{"compound": "bare m-ZrO2(-111) surface", "system": "surface Zr atom (bonded to 6 O, and to F of the adsorbate; 1.4 Å below the adsorbate-free surface's top heavy atom; one of 2 alike) beside intact adsorbed SiF4, adsorbed at a surface density of 0.75 × 10¹⁴ per cm²", "method": "HSE06 ΔSCF on r2SCAN+rVV10 geometries", "remark": "its lab check passed, but had no case like this; at best metastable, as a reacted form is lower; less sure for a transition metal in a compound", "Zr 3d5/2 binding energy shift relative to the substrate peak [eV]": 0.20}